Crystal; Symmetry; System; Method; Remark; Result
non-crystalline Ga-Zn oxide of metal composition Ga:Zn = 1:5; -; "Zn atom (neighbours O at 1.89, 1.98, 1.99 and 2.04 Å; nearest metal Zn at 2.90 Å; 3.47 Å from the defect) at interstitial H (charge 0; as H on metal; nearest metals Zn at 1.7 Å, Zn at 1.8 Å, Zn at 3.1 Å, Zn at 3.3 Å and Ga at 3.3 Å)"; LAK on r²SCAN geometries; "a learned potential made the glass; the structure isn't a minimum in HSE06; this form is never the stable one in HSE06"; "net s spin on the atom (in its PAW sphere) -0.002 electrons; net p spin on the atom (in its PAW sphere) -0.002 electrons; net d spin on the atom (in its PAW sphere) 0.011 electrons"
Au; Fm3̄m, #225; freestanding (100) thin film (t = 3.1 nm), 15-monolayer film, J ∥ [011], 300 K; RPBE on rescaled r²SCAN geometries; not checked against measurements; "ballistic conductance per width 34.9 G₀/nm; ballistic conductance per cross-sectional area 0.859 ×10¹⁵ S/m²; ratio to the bulk's ballistic conductance per area 0.985; ratio to the bulk's conductivity (at the same constant relaxation time) 0.949"
aqueous reaction H15FSi10 (SMILES F[Si]12[SiH2][SiH]3[SiH2][SiH]([SiH2][SiH]([SiH2]3)[SiH2]1)[SiH2]2) + H2O2 → H15FOSi10 (SMILES F[Si]12O[SiH2][SiH]3[SiH2][SiH]([SiH2][SiH]([SiH2]3)[SiH2]1)[SiH2]2) + H2O; -; in pure water, 1 M undissociated molecules, continuum solvation only; DLPNO-CCSD(T)/CBS//B3LYP-D4 plus ωB97M-V/SMD solvation; checked against only a few measurements; Gibbs energy of reaction at 25 °C -505.9 kJ/mol
rutile SnO₂; P4₂/mnm, #136; Ga_Sn-V_O, charge +1, atom: Sn with 5 O at 1.97 to 2.04 Å, 2.3 Å from the defect; r²SCAN ΔSCF; such values missed their lab check, which had only other elements; "core-level Sn 3d binding-energy shift (relative to the perfect crystal) 0.88 eV; initial-state part of the Sn 3d shift (relative to the perfect crystal) 0.97 eV; final-state (screening) part of the Sn 3d shift (relative to the perfect crystal) -0.09 eV"
F at the asymmetric grain boundary (Σ75, 52.2°, (3 4̄ 0)/(2 1̄1 10)) in face-centered cubic Cu; -; putative ground state, 4.17 solutes/nm²; PBEsol + Landauer transport; "the same calculation in r2SCAN missed its lab check on pure metals' clean boundaries; the solute changed the boundary's structure"; "specific resistance added to the clean boundary's 0.321 fΩ m²; specific resistance 0.516 fΩ m²; mean electron reflection probability 37.6 %; Landauer conductance per area 0.7293 ×10¹⁵ S/m²"
TaN; P6̄m2, #187; Heᵢ migration; PBEsol on rescaled r²SCAN geometries; not checked against measurements; "migration barrier for diffusion along [001] (without zero-point energy) 1.02 eV; migration barrier for diffusion along [001] (with zero-point energy from r2SCAN) 0.95 eV"
amorphous SiO2 with 4.1 OH per nm², carrying the product of O-H* + WF6 → O-WF5* + HF; -; reaction WF5* + H2 → WHF4* + HF, 1.45 nm² cell, gas at 10 Pa; transition-state theory on r²SCAN+rVV10; "not checked against measurements; one patch of a glass that a learned potential made; the reference surface relaxed to a lower form; the slab has a lower form"; "log10 of the net rate per site in s⁻¹, ignoring competing reactions (150 °C) -17.3; log10 of the net rate per site in s⁻¹, ignoring competing reactions (250 °C) -13.6; log10 of the net rate per site in s⁻¹, ignoring competing reactions (350 °C) -11.0; log10 of the net rate per site in s⁻¹, ignoring competing reactions (450 °C) -9.2"
N at an interstitial site of the Σ5 (210)[001] symmetrical tilt boundary in CsCl-structured NiAl; -; most stable solute configuration, Γ = 1/0.73 atoms/nm²; r2SCAN; -; "shortest N-Al distance from the solute 1.87 Å; shortest N-Ni distance from the solute 2.04 Å; Bader charge of the N solute -2.42 e; Voronoi volume of the N solute 9.1 Å³"
Si; P63/mmc; slip by 1/3[-12-10] on (10-10), between atomic planes 1.11 Å apart, between its closer planes; r2SCAN; not checked against measurements; "unstable stacking fault energy (also relaxed sideways) 2043 mJ/m²; fraction of the slip at the energy's maximum (also relaxed sideways) 0.5"
an O vacancy with added N near the interface of amorphous Al2O3 on amorphous InGaZnO4; -; 0.2 Å into the amorphous InGaZnO4 from interface 1; TASK; "one site in one model; a metastable level in HSE06; the glass itself may hold the carrier; the same calculation in HSE06 missed its lab check"; transition level above valence band of amorphous InGaZnO4 (+1/0) 0.92 eV
Ru(tmm)(CO)3 adsorbed on Ru(0001) precovered with 7.5 H per nm²; -; 1.59 nm² cell, tmm: trimethylenemethane; optB88-vdW//rev-vdW-DF2; "the same calculation in rev-vdW-DF2 missed its lab check on clean surfaces; an adsorbed state may be short-lived"; "adsorption energy (negative if bound) -2.93 eV; change in adsorption energy from the clean surface (positive if weaker) 0.28 eV"
SiGe (F-43m) with Sb replacing 3.12% of the Ge atoms (7.3×10²⁰ cm⁻³); -; long-range-ordered alloy, regularly spaced neutral dopants, constrained to the pristine r2SCAN cell, no SO coupling; HSE06 on r²SCAN geometries; this method missed its lab check; "optical effective mass (undoped host with as many electrons in rigid bands) 0.361 m_e; unscreened plasma energy (undoped host with as many electrons in rigid bands) 1.67 eV"
WSi₂; I4/mmm, #139; -; r2SCAN; not checked against measurements; bulk ballistic conductance per area at 300 K (along [001]) 0.135 ×10¹⁵ S/m²
MgO; Fm-3m; interstitial H, in the lowest form on its migration path; PBEsol; "a rival form or path lies close; not checked against measurements"; "lowest principal value of the elastic dipole (positive if it expands the crystal) (charge +1, Fermi level at the valence band top) 1.3 eV; middle principal value of the elastic dipole (positive if it expands the crystal) (charge +1, Fermi level at the valence band top) 6.7 eV; highest principal value of the elastic dipole (positive if it expands the crystal) (charge +1, Fermi level at the valence band top) 6.7 eV"
near-interfacial V_Si center in a Si₃N₄-on-Si(001) stack; -; Si side of interface 2, 1.1 Å in, 2×N + 2×Si bonding; HSE06; "one site in one model; this method missed its lab check"; isotropic Si-29 hyperfine coupling of the atom with the most spin (charge state -1) -419.2 MHz
gas-phase dissociation SnCl4(thf) → SnCl4 + THF; -; thf: tetrahydrofuran; PBE0-D3(BJ)//ωB97X-D3(BJ); not checked against measurements; bond dissociation energy at 0 K 0.50 eV
zinc blende Al₀.₇₅Sc₀.₂₅N doped with Ti on 18.8% of cation sites, charge-compensated by cation vacancies on 6.25% of cation sites; -; fully relaxed, single Al₂₄Sc₁₂Ti₉N₄₈ SQS; HSE06 on r²SCAN+rVV10 geometries; this method missed its lab check; calculated band gap (counting any defect levels) 2.46 eV
Si adatom layer on the (111) face of nickel; -; surface cell area 0.85 nm²; r²SCAN+rVV10//rev-vdW-DF2; "not checked against measurements; lies above a mixture of thinner and denser layers in rev-vdW-DF2"; "mean formation energy per adsorbate (4.7 per nm², against SiH4(g) and H2(g)) -0.81 eV; mean formation energy per adsorbate (7.1 per nm², against SiH4(g) and H2(g)) -0.85 eV; mean formation energy per adsorbate (9.4 per nm², against SiH4(g) and H2(g)) -0.92 eV"
Mo (110), bare; -; "reaction SiMe2(NMe2)2 → C6H17N2Si* + H* (by C-H scission; SiMe2(NMe2)2 = bis(dimethylamino)dimethylsilane), lateral cell area 1.12 nm², under 10 Pa of gas"; transition-state theory on r²SCAN+rVV10; "this method missed its lab check on sticking probabilities; assumes that the H is carried off; crowded by its periodic images; with estimated vibrations"; "log10 of the net rate per site in s⁻¹, ignoring competing reactions (150 °C) 4.3; log10 of the net rate per site in s⁻¹, ignoring competing reactions (250 °C) 4.3; log10 of the net rate per site in s⁻¹, ignoring competing reactions (350 °C) 4.2; log10 of the net rate per site in s⁻¹, ignoring competing reactions (450 °C) 4.2"
CuAu-ordered GaAlAs2; P-4m2; Na on Al's site, an ordered alloy; DD-RSH-CAM; may be too deep; emission width at 300 K (electron capture at charge -1) 0.27 eV
gaseous BCl(OSiH3); -; name: chloro(siloxo)boron; ωB97M-V//ωB97X-D3(BJ); not checked against measurements; adiabatic electron affinity (the anion is rearranged) 2.62 eV
W (110), bare; -; "bis(cyclopentadienyl)dimethylhafnium adsorbed on a full inhibitor layer of pyridine (bound by pyridine → C5H4N* + ½ H2; 4.7 per nm²), 1.48 nm² supercell"; transition-state theory on optB88-vdW//r²SCAN+rVV10; "not checked against measurements; with estimated vibrations"; "Arrhenius activation energy of molecular desorption (250 °C) 0.71 eV; log10 of the rate constant of molecular desorption in s⁻¹ (150 °C) 9.4; log10 of the rate constant of molecular desorption in s⁻¹ (250 °C) 11.0; log10 of the rate constant of molecular desorption in s⁻¹ (350 °C) 12.1"
RhCl₂* → RhCl* + Cl* on Rh(211) precovered with 3.7 Cl/nm²; -; surface cell area 1.07 nm²; r²SCAN+rVV10//rev-vdW-DF2; "this method puts whole depositions too far uphill; the slab's lower magnetic state isn't used"; reaction energy (each species adsorbed separately) -0.02 eV
β-Si3N4; P63/m; C on Si's site next to O on N's site, charge -2, spin 1/2, on the N site with 3 Si at a mean 1.74 Å, about C1 symmetry, nucleus: Si with 4 N at 1.72 to 1.74 Å, 2.51 Å from the atom with the most spin; r²SCAN on HSE06 geometries; the isotropic part lacks core polarization; "isotropic ²⁹Si hyperfine coupling a -10.5 MHz; axial ²⁹Si hyperfine coupling b (A∥ = a + 2b) -0.99 MHz"